With perturbation theory (r2SCAN), we obtain for monoclinic ordered ZnSnAs0.5P1.5 (space group No. 5) an ε_∞ used in AMSET of 11.2.
With DFT-r2SCAN, we obtain for the (111) surface of CrB-type YGe (space group Cmcm) a vacuum work function of 3.74 eV.